First-principles data

At the PBEsol+DMFT level, orthorhombic Hf3NbCN3 (Amm2) shows a largest lasting moment of a d shell in the paramagnet of 0.128 μB, a largest instantaneous moment of a d shell of 1.631 μB and a mass enhancement of the quasiparticles of 1.071.
At the PBEsol+DMFT level, orthorhombic La2Mn2O5 (Pbam) (+4.5% [001]/[010] shear strain) shows a largest lasting moment of a d shell in the paramagnet of 4.613 μB and a largest instantaneous moment of a d shell of 4.657 μB.
According to PBEsol+DMFT, orthorhombic Ti2Cu3Al (Cmmm) has a largest lasting moment of a d shell in the paramagnet of 0.434 μB, a largest instantaneous moment of a d shell of 1.711 μB and a mass enhancement of the quasiparticles of 1.365.
According to PBEsol+DMFT, trigonal PdNi6Co3Sn2 (P-3m1) (keeping the PdNi6Au3Sn2 lattice) has a largest lasting moment of a d shell in the paramagnet of 1.796 μB and a largest instantaneous moment of a d shell of 1.937 μB.
According to PBEsol+DMFT, cubic Ba2HfNbO6 (Fm-3m) ((111) biaxial strain, ε∥ = +3%, ε⊥ = 0) has a largest lasting moment of a d shell in the paramagnet of 0.504 μB, a largest instantaneous moment of a d shell of 1.489 μB and a mass enhancement of the quasiparticles of 1.597.
At the PBEsol+DMFT level, La2Co17 (R-3m) shows a largest lasting moment of a d shell in the paramagnet of 0.875 μB, a largest instantaneous moment of a d shell of 1.633 μB and a mass enhancement of the quasiparticles of 2.200.
At the PBEsol+DMFT level, monoclinic Co2Pt (Cm) shows a largest lasting moment of a d shell in the paramagnet of 1.169 μB, a largest instantaneous moment of a d shell of 1.757 μB and a mass enhancement of the quasiparticles of 2.562.
According to PBEsol+DMFT, orthorhombic ZrMnPt2 (Pmmm) (remark: not the ground state) has a largest lasting moment of a d shell in the paramagnet of 2.984 μB and a largest instantaneous moment of a d shell of 3.279 μB.
According to PBEsol+DMFT, cubic MnAl (Pm-3m) ([111] axis strained by +1.5%, remaining dimensions unchanged) has a largest lasting moment of a d shell in the paramagnet of 2.024 μB and a largest instantaneous moment of a d shell of 2.608 μB.
According to PBEsol+DMFT, hexagonal TiAgGa (P63/mmc) ((0001) biaxial strain, ε∥ = +1.5%, ε⊥ = 0) has a largest lasting moment of a d shell in the paramagnet of 0.432 μB, a largest instantaneous moment of a d shell of 1.721 μB and a mass enhancement of the quasiparticles of 1.355.
According to PBEsol+DMFT, tetragonal MgVCo4Ga2 (P4/mmm) has a largest lasting moment of a d shell in the paramagnet of 0.287 μB, a largest instantaneous moment of a d shell of 1.771 μB and a mass enhancement of the quasiparticles of 1.573.
At the PBEsol+DMFT level, RhSn (Pm-3m) shows a largest lasting moment of a d shell in the paramagnet of 0.094 μB, a largest instantaneous moment of a d shell of 1.125 μB and a mass enhancement of the quasiparticles of 1.109.
At the PBEsol+DMFT level, PdCoO2 delafossite shows a largest lasting moment of a d shell in the paramagnet of 0.060 μB, a largest instantaneous moment of a d shell of 1.032 μB and a mass enhancement of the quasiparticles of 1.227.
According to PBEsol+DMFT, tetragonal La2Pd4Al3Si (P-4m2) has a largest lasting moment of a d shell in the paramagnet of 0.014 μB, a largest instantaneous moment of a d shell of 0.693 μB and a mass enhancement of the quasiparticles of 1.003.
At the PBEsol+DMFT level, B82 Ni2In shows a largest lasting moment of a d shell in the paramagnet of 0.132 μB, a largest instantaneous moment of a d shell of 1.000 μB and a mass enhancement of the quasiparticles of 1.501.
At the PBEsol+DMFT level, rhombohedral VCo5Al2 (R-3m) shows a largest lasting moment of a d shell in the paramagnet of 1.437 μB, a largest instantaneous moment of a d shell of 1.797 μB and a mass enhancement of the quasiparticles of 3.570.
According to PBEsol+DMFT, CaRhCoP2 (I-4m2) (+0.75% biaxial strain in the (100) plane) has a largest lasting moment of a d shell in the paramagnet of 0.389 μB, a largest instantaneous moment of a d shell of 1.412 μB and a mass enhancement of the quasiparticles of 1.492.
According to PBEsol+DMFT, tetragonal Fe13CoIr2 (P4/mmm) has a largest lasting moment of a d shell in the paramagnet of 2.070 μB and a largest instantaneous moment of a d shell of 2.487 μB.
According to PBEsol+DMFT, tetragonal Rh4Zn3Sb (I4/mmm) has a largest lasting moment of a d shell in the paramagnet of 0.019 μB, a largest instantaneous moment of a d shell of 1.080 μB and a mass enhancement of the quasiparticles of 1.097.
According to PBEsol+DMFT, tetragonal ErCoC (P42/mmc) (uniaxially strained by -0.8% along [100]) has a largest lasting moment of a d shell in the paramagnet of 0.611 μB, a largest instantaneous moment of a d shell of 1.533 μB and a mass enhancement of the quasiparticles of 2.117.
At the PBEsol+DMFT level, monoclinic Fe2Pt2PdNi2 (C2/m) shows a largest lasting moment of a d shell in the paramagnet of 2.571 μB and a largest instantaneous moment of a d shell of 2.802 μB.
According to PBEsol+DMFT, tetragonal Nb3Ru4Pt (I4/mmm) has a largest lasting moment of a d shell in the paramagnet of 0.104 μB, a largest instantaneous moment of a d shell of 1.718 μB and a mass enhancement of the quasiparticles of 1.125.
According to PBEsol+DMFT, TlMnF3 (Pm-3m) has a largest lasting moment of a d shell in the paramagnet of 4.906 μB and a largest instantaneous moment of a d shell of 4.915 μB.
According to PBEsol+DMFT, Mo2O3 (R-3c) has a largest lasting moment of a d shell in the paramagnet of 0.023 μB, a largest instantaneous moment of a d shell of 1.628 μB and a mass enhancement of the quasiparticles of 1.138.